Calculated properties

Task: estimate the r2SCAN molecular dynamics result for the recoil ejection of MoO from the surface of monolayer of MoS2, then modified (S replaced by O: 8.6 per nm²) (kick along the outward normal to the group MoO as a whole with ligands that it shared with its neighbours, which has 3 Mo-S, 2 Mo-O and 2 O-Mo bonds to the surface and whose Mo lies 1.63 Å below the highest atom, 1.40 nm² cell at 0 K, one trajectory after a recoil of 18.8 eV).
Answer: magnetic moment within the MoO's atomic spheres (at 86.98 fs) 2.59 μB, magnetic moment within the MoO's atomic spheres (at 107.1 fs) 2.51 μB, magnetic moment within the MoO's atomic spheres (at 129.14 fs) 2.98 μB, magnetic moment within the MoO's atomic spheres (at 153.56 fs) 2.76 μB, magnetic moment within the MoO's atomic spheres (at 179.08 fs) 2.85 μB and magnetic moment within the MoO's atomic spheres (at 206.17 fs) 3.02 μB